Calculated properties

When Pt$_{3}$Ru in Pm$\bar{3}$m is calculated with DFT (PBEsol), the elastic stiffness constant C$_{44}$ is 150.8 GPa, the Voigt-Reuss-Hill Poisson ratio ν$_{VRH}$ is 0.323, the polycrystalline P-wave velocity is 4.880 km/s, the aggregate shear-wave velocity V$_{S}$ is 2.494 km/s and the Θ$_{D}$ (elastic) is 340.5 K.
When VWTa$_{2}$S$_{8}$ in Imm2 (at 1.5 GPa) is calculated with DFT-LDA, the volume is 17 A^3/atom.
When Ag$_{3}$Pt in I4/mmm is calculated with PET-OMat-S (machine-learned potential), the formation energy from the elements is 0.0 eV per atom.
When RuPu in Pm$\bar{3}$m (+0.8% uniaxial strain along [110]) is calculated with PET-OMat-S (machine-learned potential), the minimum optical phonon frequency ω$_{min}$ at the Γ point (imaginary modes negative) is 115.4 1/cm.
We ran r2SCAN meta-GGA on In5SbAs4 in I4/mmm and found that its mass density is 6.867 g/cm³, its mean nearest-neighbor separation is 2.825 angstrom, its cell parameter a is 4.083 angstrom, its c lattice constant is 28.89 angstrom and its mean distance between the antimony site and the 6 closest atoms is 2.937 angstrom.
When chromium(II) sulfide in P6$_{3}$/mmc is calculated with HSE06 hybrid DFT (remark: not the ground state), the total magnetic moment per atom is 2.0 μB per atom.
We ran PET-OMat-S (machine-learned potential) on CuCr$_{2}$N in Pmmn and found that its formation energy from the elements is -0.1 eV per atom.
We ran GFN1-xTB (tight binding) on GeSiC3 in Imm2 (at 2.5 GPa) and found that its electronic density of states near the Fermi level (within about 0.2 eV) is 0.064 states/eV per atom.
When AlPd$_{3}$ in I4/mmm is calculated with r2SCAN meta-GGA, the reflectance (589 nm) is 61.28 %, the real part of the complex refractive index at 589 nm is 2.829, the imaginary refractive index (589 nm) is 3.816 and the imaginary refractive index (193 nm) is 1.461.
We ran PBEsol+U on NaHoO2 in C2/m (P2/m order with 50% unlike pairs) and found that its total magnetic moment per atom is 1.0 μB per atom.
When bismuth oxide in P$\bar{4}$2$_{1}$c is calculated with r2SCAN meta-GGA, the effective mass of electrons is 0.34 m_0.
We ran MACE-MPA-0 (machine-learned potential) on Sb$_{4}$N$_{6}$O in Pnnm and found that its shear modulus (VRH average) is 14.83 GPa, its E$_{Hill}$ is 41.07 GPa, its Voigt-Reuss-Hill Poisson ratio ν$_{VRH}$ is 0.385, its polycrystalline P-wave velocity is 4.536 km/s, its aggregate shear-wave velocity V$_{S}$ is 1.960 km/s and its Θ$_{D}$ (elastic) is 231.9 K.
We ran r2SCAN meta-GGA on HgBe4Se2Te3 in R3m and found that its formation energy from the elements is -0.4 eV per atom.
When MnCo5Ga2 in I4/mmm (+1% biaxial strain in the (110) plane) is calculated with PET-OMat-S (machine-learned potential), the volume is 12 A^3/atom.
We ran r2SCAN meta-GGA on ZnMnF$_{4}$ in P2$_{1}$2$_{1}$2 and found that its highest spin moment of any atom is 4.412 Bohr magnetons and its total energy with respect to the Pnc2-ordered phase is 1.675 meV per atom.
We ran MS1 on AlRuHf$_{4}$C$_{2}$ in P$\bar{6}$m2 and found that its formation energy from the elements is -0.6 eV per atom.